Crystal & Space group & System & Theory & Remark & Smallest-magnitude principal value of the ⁶⁹Ga hyperfine tensor [MHz] & Intermediate-magnitude principal value of the ⁶⁹Ga hyperfine tensor [MHz] & Principal value of A(⁶⁹Ga) with the greatest magnitude [MHz] \\
\hline
hexagonal gallium nitride & - & Hg_{Ga}, charge 0, spin 1/2, about Cs symmetry, nucleus: Ga with 4 N at 1.93 to 1.94 Å, 1.94 Å from the atom with the most spin, mean of 2 alike & HSE06 & the isotropic part lacks core polarization & -86.2 & -88.3 & -89.4 \\
beta-gallium oxide & #12 & (Be_{Ga} + Be_{Ga}) complex, charge -1, spin 1/2, on the Ga site with 4 O at a mean 1.84 Å and the Ga site with 4 O at a mean 1.84 Å, about Cs symmetry, nucleus: Ga with 4 O at 1.83 to 1.87 Å, 3.45 Å from the atom with the most spin, mean of 2 alike & HSE06 & the isotropic part lacks core polarization & -6.46 & -7.66 & -7.82 \\
cubic gallium phosphide & - & (Cd_{Ga} + O_{P}) complex, charge -1, spin 1/2, about C3v symmetry, nucleus: Ga with 1 O at 2.05 Å and 3 P at 2.38 to 2.40 Å, with the most spin, mean of 3 alike & HSE06 & this charge is never the stable one; probably depends on the cell's size; the isotropic part lacks core polarization & 633 & 633 & 687 \\